Calculated properties

- TiNbVSn (space group F-43m, cubic): PBEsol+DMFT maximum dynamically screened moment of a d shell in the paramagnetic state 0.414 μB, largest equal-time local magnetic moment of any d shell 2.026 μB
- Sn3Ge2S2Se8 (space group Cm, monoclinic), sheet, 2-layer-thick film: TASK (remark: doubtful) CBM depth below vacuum 5.32 eV
- MnPt2Al, (110) film, thickness ~12 Å, In replacing the outermost Al atoms: HSE magnetization M 1.14 μB/atom
- ZrGeSeTe3 (space group Cmc2_1, orthorhombic), sheet, layer number N = 1: HSE06+D3 calculated band gap E_g 1.57 eV